KBa2IO6 (#225) by diffusion Monte Carlo on cohesion (with LDA's fixed nodes) → cohesive energy by diffusion Monte Carlo 4.14 eV per atom
Ti5Sb(20-1) surface (#12) by DFT-r2SCAN → surface energy 1.63 J/m2